Calculated properties

Ir (Fm-3m) (uniaxial deformation normal to the (111) planes, Poisson effect suppressed) was studied in r²SCAN, where its distance between the Ir-Ir neighbours that the load stretches most (at 0% tensile strain) equals 2.718 Å, its distance between the Ir-Ir neighbours that the load stretches most (at 1.2% tensile strain) equals 2.740 Å, its distance between the Ir-Ir neighbours that the load stretches most (at 3% tensile strain) equals 2.772 Å and its distance between the Ir-Ir neighbours that the load stretches most (at 6% tensile strain) equals 2.827 Å.